DFT results

Calculations on a Si vacancy with added H near the interface of nitrided SiO2 on 4H-SiC(11-20) (2.2 Å into the 4H-SiC from interface 1) with hybrid DFT (HSE06) (remark: one site in one model; the passivant doesn't stay bonded at the defect; the defect moves or rebonds away from this site; its depth differs with its charge) yield a total spin magnetisation in charge state +1 of 2 μB, a shortest bond length of the H atom, to N, charge state +1 of 1.026 Å, an IAO charge on the hydrogen atom (q = +1) of 0.33 e and a largest atomic Hirshfeld spin population, on C, charge state +1 of 1.09 μB.
Calculations on a V_S–NH complex near the a-HfO2/monolayer WS2 interface (1.5 Å into the monolayer WS2 from interface 1) with HSE06+D3(BJ) (remark: one site in one model; the passivant doesn't stay bonded at the defect) yield a total spin magnetisation in charge state +1 of 1 μB and a largest atomic Hirshfeld spin population, on N, charge state +1 of 0.20 μB.
Calculations on free-standing monolayer 1H-MoSe2 with a vacancy of one Mo and three of its Se neighbours (cut from the upper face) (in a periodic sheet of 77 atoms) with r²SCAN+rVV10 (remark: the defect has reconstructed, with an atom moved to another site) yield a total magnetic moment μ_tot (spin contribution) of 0.00 μB, a radius of the widest straight channel through the sheet (to the nuclei) of 1.81 Å and a largest displacement of an atom as the defect relaxes of 2.61 Å.
With hybrid DFT (HSE06), we obtain for an interface-adjacent O vacancy for o-Hf0.5Zr0.5O2(100) on a-Al2O3 (4.6 Å into the orthorhombic Hf0.5Zr0.5O2 from interface 2, at a site bonded to 1 Hf + 2 Zr) (remark: one site in one model) a total spin magnetisation in charge state 0 of 0.00 μB and a shortest Hf-Zr distance across the vacancy in charge state 0 of 3.45 Å.
With hybrid DFT (HSE06), we obtain for a Ge vacancy defect near the (001) Ge/HfO2 interface (1.8 Å into the Ge from interface 1, the upper (001) face of Ge against HfO2, at a site bonded to 4 Ge) (remark: one site in one model) a total spin magnetisation in charge state +1 of 1 μB, a closest Ge–Ge distance across the vacancy at charge +1 of 3.02 Å and a largest atomic Hirshfeld spin population, on Ge, charge state +1 of 0.24 μB.
With hybrid DFT (HSE06), we obtain for N on O's site near the interface of amorphous HfO2 on amorphous InGaZn4O7 (2.8 Å into the amorphous HfO2 from interface 2, at a site bonded to 3 Hf + 1 Zn) (remark: one site in one model) a total spin magnetisation in charge state +5 of 0.00 μB, a shortest bond length of the N atom, to O, charge state +5 of 1.195 Å and an IAO charge on the nitrogen atom (q = +5) of 0.33 e.
Calculations on Cl on N's site beside a vacancy of N in free-standing monolayer h-BN with hybrid DFT (HSE06) (remark: such sites, shapes and spins missed their lab check) yield a total magnetic moment (spin only) in charge state 0 of 1 μB, a dNN(Cl–B), q = 0 of 1.83 Å, a Bader charge of Cl for the defect in charge state 0 of -0.71 e, a total magnetic moment (spin only) in charge state -1 of 0.0 μB, a dNN(Cl–B), q = -1 of 1.94 Å and a Bader charge of Cl for the defect in charge state -1 of -0.73 e.
Calculations on H interstitial in the interfacial region of HfO2 on In-terminated (001) InP (6.2 Å into the InP from interface 2, the lower cation-terminated (001) face of InP against HfO2, bonded to 1 P at charge +1, bonded to 1 In at charge -1) with hybrid DFT (HSE06) (remark: one site in one model; its depth differs with its charge) yield a total spin magnetisation in charge state +1 of 0.00 μB, a shortest bond length of the H atom, to P, charge state +1 of 1.418 Å and an IAO charge on the hydrogen atom (q = +1) of -0.02 e.
Calculations on a Si vacancy near the interface of Si2N2O on Si(001) (5.2 Å into the Si from interface 1, at a site bonded to 4 Si) with hybrid DFT (HSE06) (remark: one site in one model) yield a total spin magnetisation in charge state 0 of 0.00 μB and a closest Si–Si distance across the vacancy at charge 0 of 2.71 Å.
With hybrid DFT (HSE06), we obtain for a near-interface V_Ga at Al2O3/In0.5Ga0.5As(110) (9.1 Å into the In0.5Ga0.5As from interface 2, the lower (110) face of In0.5Ga0.5As against Al2O3, at a site bonded to 4 As) (remark: one site in one model; the defect moves or rebonds away from this site) a total spin magnetisation in charge state +2 of 1 μB, a closest As–As distance across the vacancy at charge +2 of 2.47 Å and a largest atomic Hirshfeld spin population, on In, charge state +2 of 0.26 μB.
Calculations on interstitial H in the SiO2/Si(001) interface region (0.5 Å into the Si from interface 1, bonded to 2 Si at charge +1, bonded to 1 Si at charge -1) with hybrid DFT (HSE06) (remark: one site in one model; its depth differs with its charge) yield a total spin magnetisation in charge state +1 of 0.00 μB, a shortest bond length of the H atom, to Si, charge state +1 of 1.593 Å and an IAO charge on the hydrogen atom (q = +1) of -0.17 e.
Calculations on one O atom on free-standing monolayer 1H-MoS2 with two S vacancies, one in each face and as close as they can be (at the transition state for passing through) with HSE06-D3(BJ) on r²SCAN+rVV10 geometries (remark: bonds of the sheet break open) yield a total magnetic moment μ_tot (spin contribution) of 2 μB, a largest antiparallel local magnetic moment (magnitude, within the PAW sphere) of 0.10 μB, a magnitude of the largest atomic moment in its PAW sphere of 0.64 μB and a calculated Γ-point band gap (79-atom sheet supercell) of 1.14 eV.
Calculations on an As vacancy near the interface of pseudomorphic Al0.25Ga0.75As on GaAs(001) (0.7 Å into the GaAs from interface 1, at a site bonded to 4 Ga) with hybrid DFT (HSE06) (remark: one site in one model; the defect moves or rebonds away from this site) yield a total spin magnetisation in charge state -2 of 1 μB, a closest Ga–Ga distance across the vacancy at charge -2 of 2.47 Å and a largest atomic Hirshfeld spin population, on Ga, charge state -2 of 0.19 μB.
Calculations on one Cl guest atom on suspended monolayer graphene with a V2 vacancy in which the 4 rim carbons are replaced by O (at the transition state for passing through) with rev-vdW-DF2 on r²SCAN+rVV10 geometries (remark: bonds of the sheet break open; the spin state depends on the k-mesh) yield a total magnetic moment μ_tot (spin contribution) of 0.00 μB.
With hybrid DFT (HSE06), we obtain for interstitial C near the interface of Al2O3 on 4H-SiC(0001) (1.7 Å into the 4H-SiC from interface 2, the C face, (000-1), of 4H-SiC against Al2O3, bonded to 2 C at charge +2, bonded to 2 C + 1 Si at charge -2) (remark: one site in one model; the defect moves or rebonds away from this site) a total spin magnetisation in charge state -1 of 1 μB, a nearest-neighbour distance of the C atom (C–C), q = -1 of 1.532 Å, an IAO charge on the carbon atom (q = -1) of -0.36 e and a largest atomic Hirshfeld spin population, on C, charge state -1 of 0.45 μB.
With hybrid DFT (HSE06), we obtain for an O vacancy with added 2 H near the interface of Al2O3 on GaN(0001) (2.7 Å into the amorphous Al2O3 from interface 1, the Ga face, (0001), of GaN against Al2O3) (remark: one site in one model; the passivant doesn't stay bonded at the defect) a total spin magnetisation in charge state +4 of 0.00 μB.